NbNi5Zn2 [I4/mmm]; DFT-r2SCAN; ħω_p: 3.01 eV; square root of the mean-square Fermi velocity: 3.50 ×10⁵ m/s; interconnect figure of merit ρλ: 20.2 ×10⁻¹⁶ Ω m²; minimum plasma frequency: 2.52 eV; maximum plasma energy ħω_p: 3.22 eV; resistivity × MFP along the best axis: 17.2 ×10⁻¹⁶ Ω m²
Rh₆MoMg [P4/mmm, #123]; DFT-r2SCAN; ħω_p: 4.97 eV; square root of the mean-square Fermi velocity: 3.53 ×10⁵ m/s; interconnect figure of merit ρλ: 8.33 ×10⁻¹⁶ Ω m²; minimum plasma frequency: 4.28 eV; maximum plasma energy ħω_p: 5.28 eV; resistivity × MFP along the best axis: 7.53 ×10⁻¹⁶ Ω m²
BiSb₉ [Cm, #8]; r²SCAN+rVV10; ħω_p: 1.72 eV; square root of the mean-square Fermi velocity: 7.10 ×10⁵ m/s; interconnect figure of merit ρλ: 126 ×10⁻¹⁶ Ω m²; minimum plasma frequency: 1.63 eV; maximum plasma energy ħω_p: 1.80 eV; resistivity × MFP along the best axis: 121 ×10⁻¹⁶ Ω m²
ScYCa₂S₄ [P2/m, #10]; DFT-r2SCAN; ħω_p: 4.24 eV; square root of the mean-square Fermi velocity: 6.14 ×10⁵ m/s; interconnect figure of merit ρλ: 17.6 ×10⁻¹⁶ Ω m²; minimum plasma frequency: 3.46 eV; maximum plasma energy ħω_p: 4.66 eV; resistivity × MFP along the best axis: 14.9 ×10⁻¹⁶ Ω m²
MgScGe [P-62m, #189]; DFT-r2SCAN; ħω_p: 1.60 eV; square root of the mean-square Fermi velocity: 2.46 ×10⁵ m/s; interconnect figure of merit ρλ: 51.4 ×10⁻¹⁶ Ω m²; minimum plasma frequency: 1.47 eV; maximum plasma energy ħω_p: 1.83 eV; resistivity × MFP along the best axis: 43.2 ×10⁻¹⁶ Ω m²
Sn₇Pt₂Ca₃ [Cmmm, #65]; DFT-r2SCAN; ħω_p: 4.47 eV; square root of the mean-square Fermi velocity: 6.44 ×10⁵ m/s; interconnect figure of merit ρλ: 17.2 ×10⁻¹⁶ Ω m²; minimum plasma frequency: 2.81 eV; maximum plasma energy ħω_p: 5.12 eV; resistivity × MFP along the best axis: 13.2 ×10⁻¹⁶ Ω m²
ScU₂B₆C₃ [P6/mmm, #191]; DFT-r2SCAN; ħω_p: 2.14 eV; square root of the mean-square Fermi velocity: 2.10 ×10⁵ m/s; interconnect figure of merit ρλ: 25.8 ×10⁻¹⁶ Ω m²; minimum plasma frequency: 2.13 eV; maximum plasma energy ħω_p: 2.16 eV; resistivity × MFP along the best axis: 23.2 ×10⁻¹⁶ Ω m²
Au2SbAs [R-3m]; DFT-r2SCAN; ħω_p: 7.73 eV; square root of the mean-square Fermi velocity: 10.5 ×10⁵ m/s; interconnect figure of merit ρλ: 9.29 ×10⁻¹⁶ Ω m²; minimum plasma frequency: 7.05 eV; maximum plasma energy ħω_p: 8.04 eV; resistivity × MFP along the best axis: 8.67 ×10⁻¹⁶ Ω m²
MnCrMoV [F-43m, #216]; DFT-r2SCAN; ħω_p: 4.29 eV; square root of the mean-square Fermi velocity: 3.75 ×10⁵ m/s; interconnect figure of merit ρλ: 11.3 ×10⁻¹⁶ Ω m²; transport spin polarization Pt: -13 %
PtSr₂Ge₃ [Pmm2, #25]; DFT-r2SCAN; ħω_p: 3.33 eV; square root of the mean-square Fermi velocity: 5.74 ×10⁵ m/s; interconnect figure of merit ρλ: 26.5 ×10⁻¹⁶ Ω m²; minimum plasma frequency: 2.66 eV; maximum plasma energy ħω_p: 3.95 eV; resistivity × MFP along the best axis: 20.6 ×10⁻¹⁶ Ω m²
Co₅Mn₆Cr [Cmmm, #65]; DFT-r2SCAN; ħω_p: 2.73 eV; square root of the mean-square Fermi velocity: 2.29 ×10⁵ m/s; interconnect figure of merit ρλ: 17.8 ×10⁻¹⁶ Ω m²; minimum plasma frequency: 2.62 eV; maximum plasma energy ħω_p: 2.88 eV; resistivity × MFP along the best axis: 16.6 ×10⁻¹⁶ Ω m²
MgLa₂Ca [P4mm, #99]; DFT-r2SCAN; ħω_p: 2.71 eV; square root of the mean-square Fermi velocity: 3.15 ×10⁵ m/s; interconnect figure of merit ρλ: 22.5 ×10⁻¹⁶ Ω m²; minimum plasma frequency: 2.67 eV; maximum plasma energy ħω_p: 2.79 eV; resistivity × MFP along the best axis: 22.2 ×10⁻¹⁶ Ω m²